DFT results

With Boltzmann equation in PBEsol, we obtain for orthorhombic HfSnO4 [Cmmm] (temperature: 300, grain: 20) an isotropic average of κph at room temperature from the Peierls-Boltzmann equation at the PBEsol level of 28.77 W m-1 K-1, a smallest principal value of the PBEsol BTE lattice thermal conductivity tensor at room temperature of 22.30 W m-1 K-1, a PBEsol-BTE phonon thermal conductivity anisotropy factor (maximum/minimum) at room temperature of 1.83, a mean relative phonon linewidth at room temperature (BTE, PBEsol) of 1.16 %, a coherence fraction κC/κL at room temperature (PBEsol, BTE) of 0.99 % and an orientation-averaged lattice thermal conductivity κ_lat including grain-boundary scattering (d = 20 nm, T = 300 K, PBEsol-BTE) of 8.86 W m-1 K-1.